{"formula": "indium zinc oxide (amorphous, 1 In per 2 Zn)", "case": "O atom (bonded to 1 In and 3 Zn; 3.92 Å from the defect) at interstitial H (charge -1; as a hydroxyl; nearest metals Zn at 2.3 Å, In at 2.4 Å, Zn at 2.5 Å, Zn at 2.6 Å and In at 3.1 Å)", "xc": "r2SCAN meta-GGA", "remark": "such values missed their lab check; a learned potential made the glass; it may ionize in a larger cell; metals trap two of the electrons, and in HSE06 such forms are almost never as stable as charge +1; includes a lasting rearrangement of the glass; the sign means little, as η is near 1", "quadrupole coupling C_Q of ¹⁷O [MHz]": 3.03, "field-gradient asymmetry η": 0.98}
{"formula": "indium zinc oxide (amorphous, 1 In per 5 Zn)", "case": "O atom (of a hydroxyl; neighbours Zn at 1.97 Å (which has 4 O), Zn at 2.09 Å (4 O), Zn at 2.22 Å (5 O); H at 0.993 Å; 0.99 Å from the defect) at interstitial H (charge +1; as a hydroxyl; nearest metals Zn at 2.3 Å, Zn at 2.4 Å, Zn at 2.5 Å, Zn at 2.5 Å and Zn at 2.8 Å)", "xc": "LAK on r2SCAN geometries", "remark": "such values missed their lab check; a learned potential made the glass", "quadrupole coupling C_Q of ¹⁷O [MHz]": -4.15, "field-gradient asymmetry η": 0.44}
{"formula": "polar orthorhombic Hf₀.₅Zr₀.₅O₂ (space group 29) with cation-site La at 12.5% and compensating O vacancies on 3.12% of the O sublattice", "case": "(001) film at +2% biaxial strain, one quasi-random Hf14Zr14La4O62 cell, uniform polarization reversal with oxygen crossing the cation planes, through Pbcm", "xc": "r2SCAN+rVV10", "remark": "not checked against measurements; the polar phase is strongly distorted; includes an atom's hop to another site", "switching barrier [meV per formula unit]": 168.0, "energy of the reversed state relative to the start, with the dopants left in place [meV per formula unit]": 48.7, "spontaneous polarization (half the charge switched along c) [μC/cm²]": 77.0}
{"formula": "NbN (niobium nitride)", "sg": "P6̄m2", "case": "fluorine interstitial defect (Fᵢ), under 1 bar each of HF and H2, if no compound forms", "xc": "PBEsol on rescaled r2SCAN geometries", "remark": "not checked against measurements", "log10 of the solubility in F atoms per host atom (100 °C)": -55.6, "log10 of the solubility in F atoms per host atom (400 °C)": -33.3, "log10 of the solubility in F atoms per host atom (800 °C)": -22.9}
{"formula": "F occupying the oxygen site in a-InGaZnO₄ cooled from the melt at 3 K/ps", "case": "at an O site originally bonded to Ga at 1.82 Å, Zn at 1.91 Å, In at 2.07 Å, Fermi level at the conduction band minimum, against ½F2 and ½O2", "xc": "HISS", "remark": "a learned potential made the glass; not checked against measurements; one site in one model", "formation energy (charge +1) [eV]": 0.10}
{"formula": "B3 aluminum antimonide", "case": "sulfur dopant on an antimony site (S_{Sb}), charge +1, no free-carrier scattering, 1e20 defects/cm³", "xc": "PBEsol (partly with r2SCAN force constants) + T-matrix and Boltzmann transport", "remark": "the same calculation in r2SCAN missed its lab check on dopants that give free carriers; the defect's scattering is probably a little low", "lattice thermal conductivity at 300 K (with only the defect's force-constant change) [W/(m K)]": 31.9}
{"formula": "near-interface In_Hf in an a-HfO₂/a-In₃GaZn₂O₈ stack", "case": "0.0 Å into the amorphous In3GaZn2O8 from interface 1, at a site bonded to 6 O", "xc": "r2SCAN meta-GGA", "remark": "one site in one model; a metastable level in HSE06; the glass itself may hold the carrier; the same calculation in HSE06 missed its lab check", "transition level above valence band of amorphous In3GaZn2O8 (0/-1) [eV]": 0.00}
{"formula": "CdTe (cadmium telluride)", "sg": "F4̄3m", "case": "in shear on (001) along [110], other stresses relaxed", "xc": "r2SCAN meta-GGA", "true shear stress (at 1.4% shear strain) [GPa]": 0.28, "true shear stress (at 3.5% shear strain) [GPa]": 0.70, "true shear stress (at 7% shear strain) [GPa]": 1.38, "true shear stress (at 10.5% shear strain) [GPa]": 2.04, "true shear stress (at 14% shear strain) [GPa]": 2.65, "true shear stress (at 17.5% shear strain) [GPa]": 3.21}
{"formula": "indium gallium oxide (amorphous, 1 In per 5 Ga)", "case": "O atom (bonded to 3 Ga; 3.58 Å from the defect) at an O vacancy holding one H (charge -1; as H on metal; the missing O was bonded to 3 Ga; nearest metals Ga at 1.8 Å, Ga at 1.8 Å, Ga at 2.0 Å, Ga at 3.3 Å and Ga at 3.6 Å)", "xc": "r2SCAN meta-GGA", "remark": "such values missed their lab check; a learned potential made the glass; metals trap two of the electrons, and in HSE06 such forms are almost never as stable as charge +1", "quadrupole coupling C_Q of ¹⁷O [MHz]": 6.97, "field-gradient asymmetry η": 0.43}
{"formula": "Cu₃Al", "sg": "Pmmn", "case": "O at a vacancy of Cu near Cu on Al's site, with the a axis shorter than b", "xc": "DFT (PBEsol)", "remark": "not checked against measurements", "formation energy relative to that of interstitial O next to a vacancy of Al [eV]": -0.72}
{"formula": "polar orthorhombic (Pca21) HfO2 with Pr on 18.8% of the cation sites and compensating vacancies on 4.69% of the O sites", "case": "stress-free, one quasi-random Hf26Pr6O61 cell", "xc": "r2SCAN meta-GGA", "remark": "not checked against measurements; the polar phase is strongly distorted", "Hill bulk modulus [GPa]": 197, "Hill shear modulus [GPa]": 89}
{"formula": "zinc-blende Si₀.₅Ge₀.₅", "case": "cobalt interstitial defect (Coᵢ), an ordered alloy, charge 0, spin 3/2, about Td symmetry, nucleus: Si with 4 Ge at 2.40 Å, 4.61 Å from the atom with the most spin, mean of 12 alike", "xc": "r2SCAN on HSE06 geometries", "remark": "the isotropic part lacks core polarization", "isotropic ²⁹Si hyperfine coupling a [MHz]": -4.08, "axial ²⁹Si hyperfine coupling b (A∥ = a + 2b) [MHz]": -0.62}